Computed values

| Formula | Symmetry | System | Method | Remark | Result |
|---|---|---|---|---|---|
| cubic BAs | F-43m | Bi on B's site, net spin 0 μB at charge +2 and 1 μB at charge +1 | DFT-HSE06 | such values missed their lab check | PL FWHM (0 K, electron capture, initial charge +2) 0.12 eV; FWHM at 0 K of the luminescence from hole capture by a centre of charge +1 0.12 eV |
| monoclinic hafnium(IV) oxide | - | v_{O}–Sr_{Hf} pair, at the O site with 3 Hf neighbors (average distance 2.08 Å), spin moment 0 μB in the 0 charge state and 1 μB in the -1 charge state | DD-r²SCAN | the host also self-traps holes; such values missed their lab check | FWHM at 0 K of the luminescence from hole capture by a centre of charge -1 0.53 eV |
| hafnium zirconate | Pc | Rh_{Hf} defect, total magnetization (μB): 0 for q = -3, 1 for q = -4, metastable minimum for q = -3 | DFT-r2SCAN | it has rearranged away from the named sites; one charge is never the lowest (negative U); the host also self-traps holes; such values missed their lab check | FWHM at 0 K of the luminescence from hole capture by a centre of charge -4 0.46 eV |
| aluminium nitride | - | v_{Al}–Ga_{Al} pair, total magnetization (μB): 1 for q = -2, 0 for q = -3, metastable minimum for q = -2 | DFT-HSE06 | such values missed their lab check | PL FWHM (0 K, electron capture, initial charge -2) 0.52 eV; FWHM at 0 K of the luminescence from hole capture by a centre of charge -3 0.44 eV |
| Si2N2O | Cmc21 | Ni on Si's site, net spin 4 μB at charge 0 and 3 μB at charge -1 | DFT-HSE06 | the spin is unsure; such values missed their lab check | PL FWHM (0 K, electron capture, initial charge 0) 0.62 eV |
| argutite (germanium(IV) oxide) | - | Hg_{Ge} defect, overall spin moment 2 μB when the defect charge is 0, 1 μB when it is -1 | DD-r²SCAN | such values missed their lab check | PL FWHM (0 K, electron capture, initial charge 0) 0.62 eV; FWHM at 0 K of the luminescence from hole capture by a centre of charge -1 0.58 eV |
| indium gallium zinc oxide | P2/m | v_{Zn}–Al_{Zn} pair, ordered-cation model, N↑ − N↓ equivalent to 1 μB at q = 0 and 0 μB at q = -1 | HISS | one charge is never the lowest (negative U); such values missed their lab check | PL FWHM (0 K, electron capture, initial charge 0) 0.52 eV |
| zinc monoxide | - | v_{Zn}–N_{O} pair, overall spin moment 2 μB when the defect charge is -1, 1 μB when it is -2 | HISS | one charge is never the lowest (negative U); such values missed their lab check | FWHM at 0 K of the luminescence from hole capture by a centre of charge -2 0.40 eV |
| monoclinic zirconium(IV) oxide | P21/c | Zr_{i} defect, total magnetization (μB): 0 for q = 0, 1 for q = -1, metastable minimum for q = 0 | DFT-HSE06 | one vibration describes it poorly; the host also self-traps holes; such values missed their lab check | FWHM at 0 K of the luminescence from hole capture by a centre of charge -1 0.38 eV |
| rutile titanium(IV) oxide | P42/mnm | Re_{Ti} defect, overall spin moment 0 μB when the defect charge is +3, 1 μB when it is +2 | DFT-HSE06 | depends on the cell's size; the host also self-traps holes; such values missed their lab check | FWHM at 0 K of the luminescence from hole capture by a centre of charge +2 0.56 eV |
| elemental silicon | - | Se_{Si}–N_{Si} pair, overall spin moment 0 μB when the defect charge is +1, 1 μB when it is 0 | DD-r²SCAN | depends on the cell's size; such values missed their lab check | PL FWHM (0 K, electron capture, initial charge +1) 0.05 eV; FWHM at 0 K of the luminescence from hole capture by a centre of charge 0 0.06 eV |
| β-gallium sesquioxide | - | Se_{O} defect, at the O site with 4 Ga neighbors (average distance 2.01 Å), spin moment 1 μB in the +5 charge state and 0 μB in the +4 charge state | HISS | it has rearranged away from the named sites; one charge is never the lowest (negative U); an unsure charge correction; such values missed their lab check | PL FWHM (0 K, electron capture, initial charge +5) 0.62 eV |
| 4H-SiC | P63mc | vacancy of C next to interstitial H, on the quasi-cubic site of C, net spin 1 μB at charge +2 and 0 μB at charge +1, in a metastable form at charge +2 | DFT-r2SCAN | one charge is never the lowest (negative U); such values missed their lab check | PL FWHM (0 K, electron capture, initial charge +2) 0.43 eV |
| MgO | Fm-3m | Pb on Mg's site, net spin 0 μB at charge +2 and 1 μB at charge +1 | DD-r²SCAN | such values missed their lab check | PL FWHM (0 K, electron capture, initial charge +2) 0.89 eV; FWHM at 0 K of the luminescence from hole capture by a centre of charge +1 0.80 eV |
| wurtzite GaN | P63mc | Fe on Ga's site next to interstitial H, net spin 5 μB at charge +1 and 4 μB at charge 0, in a metastable form at charge 0 | DD-r²SCAN | a lower electronic state was found; such values missed their lab check | PL FWHM (0 K, electron capture, initial charge +1) 0.45 eV; FWHM at 0 K of the luminescence from hole capture by a centre of charge 0 0.36 eV |
| α-Al2O3 | R-3c | Ga on Al's site next to interstitial H, net spin 1 μB at charge -2 and 0 μB at charge -3, in a metastable form at charge -3 | DFT-HSE06 | the pair isn't bound at some charges; such values missed their lab check | FWHM at 0 K of the luminescence from hole capture by a centre of charge -3 0.76 eV |
| β-trisilicon tetranitride | - | v_{N}–O_{N} pair, 3-fold Si-coordinated N site (mean distance 1.73 Å) and 3-fold Si-coordinated N site (mean distance 1.74 Å), total magnetic moment 1 μB for q = -1 and 0 μB for q = -2 | HISS | such values missed their lab check | PL FWHM (0 K, electron capture, initial charge -1) 0.49 eV; FWHM at 0 K of the luminescence from hole capture by a centre of charge -2 0.59 eV |
| Cu2O | Pn-3m | Mg on Cu's site, net spin 0 μB at charge +1 and 1 μB at charge 0 | DD-r²SCAN | it has rearranged away from the named sites; such values missed their lab check | PL FWHM (0 K, electron capture, initial charge +1) 0.13 eV; FWHM at 0 K of the luminescence from hole capture by a centre of charge 0 0.16 eV |
| BN | F-43m | Mn on B's site, net spin 3 μB at charge +1 and 4 μB at charge 0, in a metastable form at charge +1 | DFT-r2SCAN | a lower electronic state was found; such values missed their lab check | PL FWHM (0 K, electron capture, initial charge +1) 0.52 eV; FWHM at 0 K of the luminescence from hole capture by a centre of charge 0 0.51 eV |
| tetragonal strontium titanium trioxide | I4/mcm | Re_{Ti} defect, overall spin moment 0 μB when the defect charge is +3, 1 μB when it is +2 | HISS | depends on the cell's size; may include a distortion of the host itself; such values missed their lab check | PL FWHM (0 K, electron capture, initial charge +3) 0.59 eV; FWHM at 0 K of the luminescence from hole capture by a centre of charge +2 0.59 eV |
| cubic Y2O3 | Ia-3 | Bi on Y's site, on the Y site with 6 O neighbours at a mean 2.28 Å, net spin 1 μB at charge -3 and 0 μB at charge -4 | DFT-HSE06 | one charge is never the lowest (negative U); it has rearranged away from the named sites; the same atoms are lower as another defect; the host also self-traps holes; such values missed their lab check | FWHM at 0 K of the luminescence from hole capture by a centre of charge -4 0.45 eV |
| germanium | - | S_{Ge}–C_{Ge} pair, overall spin moment 1 μB when the defect charge is +1, 0 μB when it is 0 | HISS | such values missed their lab check | PL FWHM (0 K, electron capture, initial charge +1) 0.14 eV; FWHM at 0 K of the luminescence from hole capture by a centre of charge 0 0.14 eV |
| α-quartz silicon(IV) oxide | - | Sn_{Si}–S_{O} pair, overall spin moment 1 μB when the defect charge is +1, 0 μB when it is 0 | DFT-HSE06 | such values missed their lab check | PL FWHM (0 K, electron capture, initial charge +1) 0.57 eV |
| indium monophosphide | - | In_{i} defect, overall spin moment 1 μB when the defect charge is +2, 0 μB when it is +1 | DFT-HSE06 | such values missed their lab check | PL FWHM (0 K, electron capture, initial charge +2) 0.15 eV; FWHM at 0 K of the luminescence from hole capture by a centre of charge +1 0.18 eV |